Calculations on AlGaAs₂ (thickness 1.15 um, dopant conc. 1E+15 cm-3) with GGA-PBEsol yield an energy relative to the constituent binaries of 4.4 meV/atom.
With GGA-PBEsol, we obtain for GaP (thickness 0.6 um, dopant conc. 1E+15 cm-3) an energy relative to the constituent binaries of 0.0 meV/atom.
Calculations on a 8-µm-thick wurtzite GaN drift layer doped at 4×10¹⁵ cm⁻³ with GGA-PBEsol yield an energy relative to the constituent binaries of 0.0 meV/atom.
With GGA-PBEsol, we obtain for GaIn3Sb4 at −2% strain an energy relative to the constituent binaries of 10.3 meV/atom.
Calculations on Al₃GaAs₄ (thickness 1.65 um, dopant conc. 1E+15 cm-3) with GGA-PBEsol yield an energy relative to the constituent binaries of 3.2 meV/atom.
Calculations on a 9-µm-thick wurtzite BN drift layer doped at 2×10¹⁵ cm⁻³ with GGA-PBEsol yield an energy relative to the constituent binaries of 16.4 meV/atom.
With GGA-PBEsol, we obtain for AlGa₃Sb₄ strained by +1.8% an energy relative to the constituent binaries of 3.2 meV/atom.
Calculations on GaInSb₂ strained by −1.2% with GGA-PBEsol yield an energy relative to the constituent binaries of 15.6 meV/atom.
With GGA-PBEsol, we obtain for Ga₃InAs₄ strained by −2% an energy relative to the constituent binaries of 17.3 meV/atom.
Calculations on GaIn₃As₃P strained by −1.8% with GGA-PBEsol yield an energy relative to the constituent binaries of 33.9 meV/atom.
Calculations on 1.4 µm of Ga2AsP, doped to 1e15 cm⁻³ with GGA-PBEsol yield an energy relative to the constituent binaries of 8.4 meV/atom.
Calculations on 1.3-µm-thick InP doped at 1.5×10¹⁶ cm⁻³ with GGA-PBEsol yield an energy relative to the constituent binaries of 0.0 meV/atom.
With GGA-PBEsol, we obtain for a 5 micron film of 2H-AlGaN₂ with a doping level of 1e17/cm³ an energy relative to the constituent binaries of 7.9 meV/atom.
Calculations on GaSb strained by +0.6% with GGA-PBEsol yield an energy relative to the constituent binaries of 0.0 meV/atom.
With GGA-PBEsol, we obtain for GaInAs2 at −1.5% strain an energy relative to the constituent binaries of 20.0 meV/atom.
Calculations on InAs at −1.2% strain with GGA-PBEsol yield an energy relative to the constituent binaries of 0.0 meV/atom.
With GGA-PBEsol, we obtain for 0.8 µm of (GeSi)(Si), doped to 1e16 cm⁻³ an energy relative to the constituent binaries of 7.9 meV/atom.
With GGA-PBEsol, we obtain for a 20 µm thick 3C-AlGaN₂ layer doped at 2 × 10¹⁵ cm⁻³ an energy relative to the constituent binaries of 16.0 meV/atom.
Calculations on GaIn₃As₂P₂ strained by −1.2% with GGA-PBEsol yield an energy relative to the constituent binaries of 31.2 meV/atom.
Calculations on GeSi (thickness 1.6 um, dopant conc. 1E+15 cm-3) with GGA-PBEsol yield an energy relative to the constituent binaries of 14.4 meV/atom.
With GGA-PBEsol, we obtain for a 10 um, 1E16/cm3 doped 3C-Al₂GaInN₄ drift region an energy relative to the constituent binaries of 63.4 meV/atom.
Calculations on a 10 um, 4E16/cm3 doped 3C-GaN drift region with GGA-PBEsol yield an energy relative to the constituent binaries of 6.5 meV/atom.
Calculations on a 20 µm thick 3C-BN layer doped at 2.5 × 10¹⁵ cm⁻³ with GGA-PBEsol yield an energy relative to the constituent binaries of 0.0 meV/atom.
Calculations on 30 µm of 3C-AlN, doped to 2e15 cm⁻³ with GGA-PBEsol yield an energy relative to the constituent binaries of 22.7 meV/atom.
Calculations on AlGa₂InAs₃P (thickness 0.5 um, dopant conc. 1E+15 cm-3) with GGA-PBEsol yield an energy relative to the constituent binaries of 36.8 meV/atom.
Calculations on In₄As₃Sb strained by −1% with GGA-PBEsol yield an energy relative to the constituent binaries of 17.6 meV/atom.
With GGA-PBEsol, we obtain for a 20 µm film of 4H-polytype BP doped to 7 × 10¹⁵ per cm³ an energy relative to the constituent binaries of 2.0 meV/atom.
Calculations on a 9 µm film of 4H-polytype Al₃GaN₄ doped to 2 × 10¹⁵ per cm³ with GGA-PBEsol yield an energy relative to the constituent binaries of 12.8 meV/atom.